Computed values

Compound	Space group	System	Functional	Remark	Result
intermetallic W₂Cr	Cmcm	(0 0 1) facet, 6.5 Å film	MACE-MPA-0 (machine-learned potential)	-	surface energy 3.01 J/m²
iron nickel antimonide FeNiSb₆	C2/m	-	r2SCAN meta-GGA	-	lattice constant a 12.84 Å; lattice constant b 9.100 Å; lattice constant c 9.096 Å
Zr5Pb3Se	P63/mcm	neutral Se vacancy, 36-atom cell, from the pure elements	DFT-LDA	doubtful: it includes the strain energy of another functional's geometry	formation energy 2.51 eV
zirconium nickel germanide Zr₆NiGe₂	P6̄2m	-	r2SCAN+rVV10	-	density of states within about 0.4 eV of the Fermi level 1.013 states/eV per atom
yttrium scandium telluride YScTe	P4/nmm	(1 0 0) facet, 6.3 Å film	HSE06 hybrid DFT	-	density of states within about 0.2 eV of the Fermi level 0.842 states/eV per atom
zirconium cobalt germanide ZrCo₄Ge₆	I4̄2m	(0 0 1) facet, 4.3 Å film	DFT-LDA	doubtful: it includes the strain energy of another functional's geometry	surface energy 1.81 J/m²
intermetallic Ag₇In₃	C2/m	(1 0 0) facet, 21.9 Å film	BEEF-vdW	doubtful: it includes the strain energy of another functional's geometry	surface energy 0.59 J/m²
TiNb2TaCo4Si4	Pmm2	-	HISS	-	calculated band gap 0.00 eV
ordered Cs₀.₅Rb₁.₅CuAs	Pm	-	GGA-PBEsol	-	bulk modulus 19 GPa
scandium iron carbide Sc₂FeC₂	C2/m	-	PBEsol+DMFT	-	largest lasting moment of a d shell in the paramagnet 0.669 μB; largest instantaneous moment of a d shell 1.853 μB; mass enhancement of the quasiparticles 1.764
intermetallic InAu₃Sn₃	R3̄	(0001) facet, 11.9 Å film	r2SCAN meta-GGA	-	density of states within about 0.2 eV of the Fermi level 0.382 states/eV per atom
Sb2Se3	-	sheet	r2SCAN+D4	-	hole mass (harmonic mean over directions) 0.527 m_e
intermetallic LaPdZn	P31m	-	r2SCAN meta-GGA	-	density of states within about 0.4 eV of the Fermi level 0.649 states/eV per atom
lead tin sulfide PbSnS₂	C2/m	(0 1 0) facet, 16.4 Å film	HSE06 hybrid DFT	doubtful: it includes the strain energy of another functional's geometry	surface energy 0.11 J/m²
intermetallic V₂Ir₃Al	P4/mmm	In dopant on an Al site, 1 in 4	rev-vdW-DF2	doubtful: it includes the strain energy of another functional's geometry	substitution energy 2.47 eV
A15 Mo₃Sn	-	Mn dopant on a Sn site, 1 in 8	HSE06 hybrid DFT	-	density of states within about 0.4 eV of the Fermi level 0.448 states/eV per atom; spin polarisation near the Fermi level -0.73 %; net spin moment of the cell 3.402 μB; largest spin moment on one atom 4.003 μB
strontium yttrium platinum phosphide SrYPt₂P₂	P3̄m1	-	GGA-PBEsol	-	bulk modulus 112 GPa
ThTlTe₂Br	P2₁/m	(0 1 0) facet, 4.4 Å film	r2SCAN+SOC	doubtful: it includes the strain energy of another functional's geometry	surface energy 0.28 J/m²
intermetallic KBaBi	-	(112̄0)-oriented film, about 12 Å thick, with Rb for the outermost K	HSE06 hybrid DFT	-	calculated band gap 0.18 eV
intermetallic RhCo₃Al₄	P4/mmm	Ru dopant on a Rh site, 1 in 4	r2SCAN meta-GGA	-	substitution energy 0.60 eV
Sc₆As₂S	C2/m	(0 1 0) facet, 3.7 Å film	BEEF-vdW	-	work function 3.09 eV
Mg2GaAl2	P2/m	(100) surface, 13.0 Å film	rMS-RPBEl	-	calculated band gap 0.00 eV
titanium platinum nickel germanide Ti₃Pt₂NiGe₃	Imm2	-	GGA-PBEsol	doubtful	hole mass (harmonic mean over directions) 0.816 m_e
intermetallic Mo₂Ir₃Rh₃	P6̄m2	Fe dopant on an Ir site, 1 in 9	HISS	-	density of states within about 0.4 eV of the Fermi level 0.472 states/eV per atom; spin polarisation near the Fermi level -7.92 %; net spin moment of the cell 0.140 μB; largest spin moment on one atom 3.333 μB